Calculated properties

Calculations on B on Si's site next to S on C's site in 4H-SiC [P63mc] (4H polytype, charge 0, spin 1/2, on the hexagonal site of C and the hexagonal site of Si, about Cs symmetry, nucleus: C with 4 Si at 1.89 Å, 3.57 Å from the atom with the most spin, mean of 2 alike) with hybrid DFT (HSE06) (remark: the cell is far too small for this state; sensitive to the k-mesh) yield a smallest-magnitude principal component of the carbon-13 HFC tensor of 31.8 MHz, a principal ¹³C hyperfine coupling constant of intermediate magnitude of 32.3 MHz, a largest-magnitude principal value of the ¹³C hyperfine tensor of 32.6 MHz and a core spin-polarisation contribution to the ¹³C Fermi contact term of 1.06 MHz.